formula; case; method; remark; result
Br2 adsorbate on the clean (111) surface of copper; coverage 1.14 per nm², reacted: split into 2 × Br (on Cu), 1 Br-Br bond opened; r2SCAN+rVV10; this method missed its lab check; reactive adsorption energy from the gas (negative if exothermic) -4.33 eV
e + Al(NCO) → Al+ + NCO- + e (ion-pair production, gas phase); -; r2SCAN-D4//ωB97X-D3(BJ); not checked against measurements; thermochemical threshold energy at 0 K 7.95 eV